Computed values

clean W(110), surface W atom (bonded to H and 10 W; level with the adsorbate-free surface's top heavy atom; one of 2 alike) beside the adsorbed product of the step B2H6 → H* + B2H5* (B2H6 dissociates at its B-H bond), surface coverage 0.88 nm⁻² by r2SCAN on r2SCAN+rVV10 geometries (remark: the product may have lower forms) -> atoms-in-molecules (AIM) charge on W in the ground state 0.13 e, Q$_{Bader}$ of W (final state, incl. core-hole charge) -0.45 e, difference between the highest and lowest initial-state W 4f7/2 shifts of like atoms 0.07 eV
W interstitial in a-Zr$_{2}$Al$_{2}$O$_{7}$, q = +5, mean over supercells by r2SCAN meta-GGA (remark: a learned potential made the glass) -> Bader charge of W in the initial state of the migration 2.83 e, total magnetisation at the starting point of the migration path 1 μB, nearest-neighbor distance of W in the initial state of migration 1.87 angstrom, strain energy of the glass in the initial state of migration 13.83 eV
TaN in P$\bar{6}$2m, vacancy-mediated tungsten diffusion, substitutional on the Ta site, paired with V_Ta by r2SCAN meta-GGA -> QTAIM (Bader) net atomic charge of W at the saddle point 1.57 e, local magnetic moment on W in the transition state 0 μB, defect relaxation volume in the saddle-point configuration -2.2 Å³, closest W-N contact in the saddle-point configuration 2.13 angstrom
OH/H-terminated AlN(10$\bar{1}$0) (one OH on each top-layer Al, one H on each top-layer N), W atom (bonded to 6 F, and to O of the surface) of intact adsorbed WF6, surface coverage 1.08 nm⁻² by r2SCAN on r2SCAN+rVV10 geometries (remark: the surface is metastable, as it has a lower form; partly dissociated, with a bond stretched by over 18%; at best metastable, as a reacted form is lower; a bond of the surface opens) -> atoms-in-molecules (AIM) charge on W in the ground state 3.30 e
RuSi in Pm-3m, W migration by the interstitial mechanism by r2SCAN meta-GGA -> QTAIM (Bader) net atomic charge of W at the saddle point -0.02 e, local magnetic moment on W in the transition state 0 μB, defect relaxation volume in the saddle-point configuration 33.2 Å³, closest W-Si contact in the saddle-point configuration 2.25 angstrom, closest W-Ru contact in the saddle-point configuration 2.27 angstrom
clean Mo(110), W atom (in Cl3OW; bonded to O and 3 Cl, and to 2 Mo of the surface) of reacted WOCl4 (split into Cl3OW (on Mo) and Cl (on Mo)), surface coverage 0.89 nm⁻² by r2SCAN on r2SCAN+rVV10 geometries (remark: other products may be lower) -> atoms-in-molecules (AIM) charge on W in the ground state 1.33 e, Q$_{Bader}$ of W (final state, incl. core-hole charge) 0.93 e, ΔN$_{Bader}$ of the adsorbate (core-hole state minus ground state, overestimates charge transfer) 1.23
metal-insulator-metal stack (amorphous HfO$_{2}$, W(110) electrodes, O excess of 6.2 atoms/nm²), W atom (bonded to 3 O at 2.07 to 2.29 Å and 6 W at 2.71 to 3.31 Å; bonded to the added O; in the electrode's outer plane) at interstitial O (1.3 Å outside the electrode's outer plane) in a stack by r2SCAN meta-GGA (remark: one small model of the interface; the stack has a lower, rebuilt form; includes a wider rearrangement of the stack) -> tungsten net charge from Bader partitioning of the ground-state density 0.77 e
(0001) surface of β-Si$_{3}$N$_{4}$ with NH$_{2}$ and NH coverages of 6.0 and 6.0 nm⁻², W atom (in Cl3H3N2W; bonded to N and 3 Cl, and to N of the surface) of the adsorbed product of the step N-WCl4* + N2H4 → N-WCl3(NHNH2)* + HCl (earlier: WCl5 binds at N-H and loses Cl as HCl), surface coverage 0.67 nm⁻² by r2SCAN on r2SCAN+rVV10 geometries (remark: the product may have lower forms) -> atoms-in-molecules (AIM) charge on W in the ground state 2.24 e, Q$_{Bader}$ of W (final state, incl. core-hole charge) 2.02 e, ground-state local spin moment of W 0.85 μB, site-resolved W spin moment after core-hole creation 0.79 μB, ΔN$_{Bader}$ of the adsorbate (core-hole state minus ground state, overestimates charge transfer) 0.47
an extra W atom in amorphous Ga2O3, charge +5, mean over cells by r2SCAN meta-GGA (remark: a learned potential made the glass; charge or spin leaves the guest in some cells) -> Bader charge of W in the initial state of the migration 2.98 e, total magnetisation at the starting point of the migration path 1 μB, nearest-neighbor distance of W in the initial state of migration 1.81 angstrom, strain energy of the glass in the initial state of migration 13.02 eV